DFT results

Within r2SCAN+rVV10, NiSeO3 (space group Pnma, no. 62) is found to have a net magnetic moment of 0.00 μB per atom.
Y3InO5S (space group R3m, no. 160) was studied in hybrid DFT (HSE06), where its formation energy equals -2.98 eV per atom.
a Sm3Sc2Pt3(10-12) slab (space group P6_3/mcm, no. 193) was studied in DFT (r2SCAN), where its work function equals 3.20 eV.
Within DFT (r2SCAN), a TlHf2S4(101) slab (space group P2_1/m, no. 11) (remark: on the S side of (101), with the saddle 0.16 eV below the gas) is found to have a barrier to splitting gaseous H2O in r2SCAN of 0.00 eV.
Zn5S3F4 (space group C222_1, no. 20) was studied in hybrid DFT (HSE06), where its calculated band gap equals 3.45 eV.
Within hybrid DFT (HSE06), Be4TiN4 (space group C2/c, no. 15) is found to have a calculated least direct gap of 2.79 eV.
Within DFT (r2SCAN), V4MoC4 (space group P2_1/c, no. 14) is found to have a density of 6.37 g/cm³, an energy above competing phases of 27 meV/atom, a cohesive energy of 6.62 eV/atom and a states at Fermi level of 0.50 per eV per atom.
Within DFT (r2SCAN), La3Co4Si2B2Br (space group Amm2, no. 38) is found to have a density of 6.32 g/cm³, an energy above competing phases of 47 meV/atom, a cohesive energy of 5.19 eV/atom and a states at Fermi level of 0.50 per eV per atom.